Calculated properties

compound; space group; case; method; μ(Pt) in the lowest-energy state [μB]; defect-induced volume change upon relaxation, lowest-energy state [Å^3]; shortest Pt–Al interatomic distance in the most stable configuration [Å]; shortest Pt–Ru interatomic distance in the most stable configuration [Å]
tetragonal Ru2Al3 intermetallic; I4/mmm; platinum diffusing by the vacancy mechanism, replacing ruthenium, with a ruthenium-site vacancy as its partner; r2SCAN; 0; -0.2; 2.53; 2.98